Simulation summary

Calculations on CoNi4Ir7 (Cmmm) with GGA-PBEsol yield a ΔHf of 0.03 eV per atom. Calculations on Sn2Co2Cu2AuAg (Pmmm) (periodic 1/1 multilayer) with OFR2 (remark: doubtful: it includes the strain energy of another functional's geometry) yield a ΔHf of 0.14 eV per atom. Calculations on PtAuAl (Cmmm) (1 + 1 superlattice) with GGA-PBEsol yield a ΔHf of -0.57 eV per atom. With GLLB-SC, we obtain for SnZrS4 (I-4) (remark: doubtful) a mh* (harmonic average over directions) of 1.202 mₑ. With PET-OMat-S (machine-learned potential), we obtain for Sn2AlY2 (Immm) a ΔHf of -0.57 eV per atom. Calculations on Al2PdLa (Cmcm) with PET-MAD-S 1.6 (machine-learned potential) yield a G_Hill of 28.77 GPa, an E_VRH of 76.84 GPa, an ω_max(Γ) of the simulation cell of 318.8 cm^-1, a Hill-averaged Poisson ratio of 0.336, a polycrystalline longitudinal sound velocity of 4.515 km/s and an isotropic aggregate VS of 2.246 km/s. With BLYP, we obtain for MgCd3Se2S2 (R3m) (periodic 4/4 multilayer) a calculated bandgap energy of 0.92 eV. Calculations on Cu2NiCoNbTi (P-3m1) (periodic 2/2 multilayer) with MACE-MPA-0 (machine-learned potential) yield a G_Hill of 46.50 GPa, an E_VRH of 127.4 GPa, an elastic tensor component C11 of 267.3 GPa, an elastic tensor component C12 of 138.0 GPa, an elastic tensor component C13 of 92.74 GPa and an elastic tensor component C33 of 285.7 GPa.